Calculations on a Vac<sub>N</sub>-Mn<sub>Ga</sub> pair in alpha-GaN (charge 0, spin 5/2, about Cs symmetry, nucleus: Ga with 4 N at 1.92 to 1.96 Å, 3.18 Å from the atom with the most spin, mean of 2 alike) with HSE06 yield a ⁶⁹Ga quadrupole coupling constant of -7.11 MHz, a quadrupole asymmetry parameter of 0.54, a net unpaired spin inside the atomic Voronoi polyhedron of 0.007 electrons, a s-orbital spin population in the atom's PAW sphere of 0.002 electrons, an atomic p spin population ρ<sub>p</sub> (PAW sphere) of 0.002 electrons and an atomic d spin population ρ<sub>d</sub> (PAW sphere) of 0.002 electrons. Calculations on the Mo<sub>Ga</sub> defect in β-Ga<sub>2</sub>O<sub>3</sub> in C2/m (charge +2, spin 1/2, on the Ga site with 6 O at a mean 2.00 Å, about Cs symmetry, nucleus: Ga with 4 O at 1.81 to 1.94 Å, 3.38 Å from the atom with the most spin) with HSE06 yield a ⁶⁹Ga quadrupole coupling constant of 33.4 MHz, a quadrupole asymmetry parameter of 0.08 and a net unpaired spin inside the atomic Voronoi polyhedron of 0.000 electrons.